crystal & symmetry & case & method & remark & result & experiment \\
\hline
LiZnSb & P63mc & -2.4% uniaxial strain along [010] & HSE06@PBE & - & computed band gap Eg 0.8 eV & - \\
In2GaAlO6 & Cm & - & HSE06@PBE & - & computed band gap Eg 3.1 eV & - \\
Sr2ZrTiO6 & P4/mmm & at 15 GPa & GGA-PBEsol & doubtful & hole eff. mass (directional harmonic avg.) 1.246 m0 & - \\
NbO2 & I41/amd & - & SevenNet-l3i5 (machine-learned potential) & - & ΔEf -2.4 eV atom⁻¹ & NbO2 (I41/a): formation enthalpy = -799 kJ/mol (298 K) \\